Calculated properties

compound	case	theory	remark	result
clean m-HfO2(001)	surface Hf atom (bonded to 5 O, and to F and Xe of the adsorbate; 1.0 Å below the adsorbate-free surface's top heavy atom) beside reacted XeF2 (split into Xe (on Hf) and 2 × F (on Hf)), 0.95 nm⁻² coverage	r2SCAN+rVV10	the surface is metastable, as it has a lower form; other products may be lower	shortest bond length Hf-O 1.95 Å; longest bond length Hf-O 2.33 Å; bond length Hf-F (to the adsorbate) 2.06 Å; bond length Hf-Xe (to the adsorbate) 3.47 Å
alpha-quartz SiO2	Sn_Si–V_Si center, spin magnetic moments of 1 and 0 μB in charge states -1 and -2, respectively, metastable in charge state -2	HISS	the same atoms are lower as another defect; it has rearranged away from the named sites; one vibration describes it poorly; the carrier changes its orbital on the way; such barriers missed their lab check, and real ones can be far lower	Marcus capture barrier (electron capture at charge -1) 1.06 eV; Marcus capture barrier (hole capture at charge -2) 0.99 eV